{"formula": "amorphous InGaZnO4 quenched at 3 K/ps", "case": "O atom (bonded to 1 In, 1 Ga and 1 Zn; 2.91 Å from the defect) at interstitial H (charge -1; as H on metal; nearest metals Zn at 1.7 Å, In at 2.0 Å, Ga at 2.4 Å, Zn at 3.0 Å and Ga at 3.1 Å)", "xc": "HSE06 on r²SCAN geometries", "remark": "such values missed their lab check; a learned potential made the glass; usually not the lowest form at this charge", "quadrupole coupling C_Q of ¹⁷O [MHz]": 5.53}